* a-(Al₂O₃)₀.₇₈(La₂O₃)₀.₂₂: r2SCAN+rVV10 (remark: a learned potential made the glass) cv (harmonic, 100 K) 0.201 J/g·K, cv (harmonic, 150 K) 0.320 J/g·K, cv (harmonic, 200 K) 0.420 J/g·K, cv (harmonic, 250 K) 0.501 J/g·K, cv (harmonic, 300 K) 0.564 J/g·K, cv (harmonic, 400 K) 0.651 J/g·K
* a-(ZnO)₀.₄₂₇(Al₂O₃)₀.₁₆₇(In₂O₃)₀.₁₆₇(ZrO₂)₀.₂₄: r2SCAN+rVV10 (remark: a learned potential made the glass) cv (harmonic, 100 K) 0.201 J/g·K, cv (harmonic, 150 K) 0.299 J/g·K, cv (harmonic, 200 K) 0.377 J/g·K, cv (harmonic, 250 K) 0.435 J/g·K, cv (harmonic, 300 K) 0.477 J/g·K, cv (harmonic, 400 K) 0.532 J/g·K